crystal; method; result
Os3Au/Os(0001) under −1.5% strain at 25 °C and 10000 Pa; RPBE; "lowest energy of exchange with the subsurface layer 2.37 eV; energy barrier for O + H 1.65 eV; barrier for the reaction of OH with atomic hydrogen 0.93 eV"
Ru(0001), 200 °C, 100 Pa; VASP (RPBE); "lowest energy of exchange with the subsurface layer 0.00 eV; barrier for the reaction of OH with atomic hydrogen 1.12 eV; log10 of the time to clean the surface in seconds 4.19"
Ir3Au/Ru(0001) under −1% strain at 170 °C and 10000 Pa; RPBE; "lowest energy of exchange with the subsurface layer 0.19 eV; energy barrier for O + H 1.32 eV"
Rh3Cu/Ru(0001), 160 °C, 10 Pa; our DFT code (PBE); "lowest energy of exchange with the subsurface layer 0.56 eV; energy barrier for O + H 1.44 eV; barrier for the reaction of OH with atomic hydrogen 1.04 eV; log10 of the time to clean the surface in seconds 2.22"
Pt overlayer on Pd(111) (+2% applied strain); our DFT code (PBE); "lowest energy of exchange with the subsurface layer -0.04 eV; OH adsorption energy minus the scaling prediction 0.36 eV; η(ORR) 0.763 V; HER overpotential η_HER 0.43 V"
Ag3Pd overlayer on the Pd(111) substrate at 150 °C; our DFT code (PBE); "lowest energy of exchange with the subsurface layer 0.13 eV; frequency of the M–CO stretching mode for atop-bound CO 446 1/cm; desorption temp. 428 K; fractional surface coverage (θ) of CO 0.25 ML"
Os(0001), 400 °C, 100 Pa; RPBE; "lowest energy of exchange with the subsurface layer 0.00 eV; energy barrier for O + H 1.67 eV; barrier for the reaction of OH with atomic hydrogen 0.80 eV"
Pt3Au overlayer on Pt(111) (350 °C, 100 Pa); VASP (RPBE); "lowest energy of exchange with the subsurface layer 0.37 eV; barrier for the reaction of OH with atomic hydrogen 0.68 eV; log10 of the time to clean the surface in seconds -1.53"